First-principles data

PET-MAD-S 1.6 (machine-learned potential) gives HfZr3C3N (Amm2) a Voigt–Reuss–Hill shear modulus of 162.9 GPa, an isotropic Young's modulus in the Voigt–Reuss–Hill (VRH) scheme of 390.6 GPa, a highest phonon frequency at q = 0 for the cell used in the calculation of 652.8 cm⁻¹ and a ΔE_mix vs. Cmmm HfZr3N4 and Cmmm HfZr3C4 of -53.81 meV/atom.
PBE predicts that an In2Ga2AlSb5(11-20) slab (#160) (6.8 Å thick film) has a theoretical minimum direct band gap of 0.499 eV.